Simulation summary

Within r2SCAN meta-GGA, TaWCo₆ in P4/mmm, #123 is found to have an electronic DOS in a window of about ±0.2 eV centered on the Fermi energy of 0.795 states/eV per atom.
BiNbP2I2 in P2/m was studied in DFT-LDA, where its electronic DOS in a window of about ±0.2 eV centered on the Fermi energy equals 0.471 states/eV per atom.
Within DFT (PBE), CuZr in R3̄m, #166 is found to have an electronic DOS in a window of about ±0.2 eV centered on the Fermi energy of 1.044 states/eV per atom and an average v_F of 3.984 10⁵ m/s.
Hf3NbN4 in Pm-3m was studied in PW91, where its electronic DOS in a window of about ±0.2 eV centered on the Fermi energy equals 0.399 states/eV per atom.
Within DFT (PBEsol), Zr₂CS MAX phase (at 5 GPa) is found to have an electronic DOS in a window of about ±0.2 eV centered on the Fermi energy of 0.188 states/eV per atom.
Within DFT (PBEsol), orthorhombic NiGe in Pnma, #62 ((100) plane strained biaxially by -2.4%) is found to have an electronic DOS in a window of about ±0.2 eV centered on the Fermi energy of 0.293 states/eV per atom and an average in-plane stress (tensile positive) of -4.478 GPa.
Within optB88-vdW, SiGe in P63/mmc is found to have an electronic DOS in a window of about ±0.2 eV centered on the Fermi energy of 0.390 states/eV per atom, a G_VRH of 23.98 GPa, a Hill Young's modulus E_H of 63.50 GPa and a relative energy vs. the P3m1 polymorph of 419.1 meV per atom.
Al₃N₂P in P3m1, #156 was studied in DFT (PBEsol), where its electronic DOS in a window of about ±0.2 eV centered on the Fermi energy equals 0.136 states/eV per atom, its G_VRH equals 61.48 GPa, its Hill Young's modulus E_H equals 159.5 GPa, its single-crystal elastic constant C11 equals 212.6 GPa, its single-crystal elastic constant C12 equals 61.89 GPa and its single-crystal elastic constant C13 equals 84.44 GPa.
MoP in P6̄m2, #187 was studied in DFT (PBEsol), where its electronic DOS in a window of about ±0.2 eV centered on the Fermi energy equals 0.402 states/eV per atom and its average v_F equals 6.070 10⁵ m/s.
Nb₂V₂CN₃ in Cmmm, #65 was studied in DFT (PBE), where its electronic DOS in a window of about ±0.2 eV centered on the Fermi energy equals 0.572 states/eV per atom.
Within DFT (PBEsol), In2AlAs3 in P-3m1 is found to have an electronic DOS in a window of about ±0.2 eV centered on the Fermi energy of 0.509 states/eV per atom.
tetragonal CrB in I41/amd (-1.5% uniaxial strain along [100]) was studied in r2SCAN meta-GGA, where its electronic DOS in a window of about ±0.2 eV centered on the Fermi energy equals 0.471 states/eV per atom.
NbMoS₂Se₂ in P3m1, #156 was studied in PBE+D3(BJ), where its electronic DOS in a window of about ±0.2 eV centered on the Fermi energy equals 0.468 states/eV per atom.
MoN in P6₃/mmc, #194 (shear strain of +3.6% between the [11̄00] and [0001] directions) was studied in vdW-DF2, where its electronic DOS in a window of about ±0.2 eV centered on the Fermi energy equals 0.466 states/eV per atom, its strain energy E_s equals 7.161 meV per atom and its stress in shear equals 5.590 GPa.
CsCl-type RuSi in Pm-3m was studied in DFT (PBE) (remark: doubtful), where its electronic DOS in a window of about ±0.2 eV centered on the Fermi energy equals 0.113 states/eV per atom.
Sc₂InB₂N₅ in Immm, #71 was studied in DFT (PBEsol), where its electronic DOS in a window of about ±0.2 eV centered on the Fermi energy equals 0.116 states/eV per atom.
Within AM05, ZrMoN₂ in P4/mmm, #123 is found to have an electronic DOS in a window of about ±0.2 eV centered on the Fermi energy of 0.615 states/eV per atom and an average v_F of 5.113 10⁵ m/s.
Within DFT (PBE), CaCu2ZrSn2 in R3m is found to have an electronic DOS in a window of about ±0.2 eV centered on the Fermi energy of 0.206 states/eV per atom.
Within WC, Pd5B in I4/mmm (+2.4% uniaxial strain along [110]) is found to have an electronic DOS in a window of about ±0.2 eV centered on the Fermi energy of 0.701 states/eV per atom.
Fe₂S₃ in R3̄c, #167 (uniaxially strained by -1.5% along [0001]) was studied in DFT (PBE) (remark: doubtful), where its electronic DOS in a window of about ±0.2 eV centered on the Fermi energy equals 0.417 states/eV per atom.
Within r2SCAN meta-GGA, LaMnAu2 in P4/mmm is found to have an electronic DOS in a window of about ±0.2 eV centered on the Fermi energy of 0.560 states/eV per atom, an average v_F of 5.096 10⁵ m/s, a DOS spin polarization near E_F of -16.74 % and a max. atomic spin moment m_s of 4.157 μ_B.
Within TPSS, Pb₂CGe in Pmn2₁, #31 is found to have an electronic DOS in a window of about ±0.2 eV centered on the Fermi energy of 0.136 states/eV per atom.
Within rSCAN, PbSiGe₂ in P4̄m2, #115 is found to have an electronic DOS in a window of about ±0.2 eV centered on the Fermi energy of 0.054 states/eV per atom.
Within revPBE, Mn₃InC in Pm3̄m, #221 is found to have an electronic DOS in a window of about ±0.2 eV centered on the Fermi energy of 1.057 states/eV per atom, a DOS spin polarization near E_F of -54.42 % and a max. atomic spin moment m_s of 2.168 μ_B.
Within DFT (PBEsol), MnFeCo₃Ni₃ in R3̄m, #166 ((0001) plane strained biaxially by +0.8%) is found to have an electronic DOS in a window of about ±0.2 eV centered on the Fermi energy of 1.198 states/eV per atom, a DOS spin polarization near E_F of -16.06 %, a max. atomic spin moment m_s of 2.740 μ_B, a strain energy E_s of 1.814 meV per atom and an average in-plane stress (tensile positive) of 3.667 GPa.
V₃RuCo₂Si₃ in Imm2, #44 ((001) plane strained biaxially by -2.4%) was studied in PW91, where its electronic DOS in a window of about ±0.2 eV centered on the Fermi energy equals 0.460 states/eV per atom.
Within DFT (PBEsol), a sheet of GeGa₂Te₄ is found to have an electronic DOS in a window of about ±0.2 eV centered on the Fermi energy of 0.286 states/eV per atom.
rock-salt InSb in Fm3̄m, #225 (uniaxially strained by -1% along [111]) was studied in DFT (PBEsol) (remark: doubtful: the k-mesh, or the interpolation on it, may be too coarse), where its electronic DOS in a window of about ±0.2 eV centered on the Fermi energy equals 0.613 states/eV per atom and its average v_F equals 10.13 10⁵ m/s.
Within PW91, TaNbC₂ in R3̄m, #166 (+2.25% axial strain along [0001] at fixed cross-section) is found to have an electronic DOS in a window of about ±0.2 eV centered on the Fermi energy of 0.345 states/eV per atom and an average v_F of 7.364 10⁵ m/s.
RhNi3CuAl5 in P4mm was studied in revTPSS, where its electronic DOS in a window of about ±0.2 eV centered on the Fermi energy equals 0.358 states/eV per atom.
Within DFT (PBE), zinc-blende CoN (uniaxially strained by -2.4% along [111]) is found to have an electronic DOS in a window of about ±0.2 eV centered on the Fermi energy of 0.737 states/eV per atom, an average v_F of 4.868 10⁵ m/s, a strain energy E_s of 2.929 meV per atom and a uniaxial stress σ (positive in tension) of -4.263 GPa.
Within r2SCAN meta-GGA, SnTe in Fm3̄m, #225 (lattice fixed to that of GeTe) (remark: doubtful) is found to have an electronic DOS in a window of about ±0.2 eV centered on the Fermi energy of 0.078 states/eV per atom.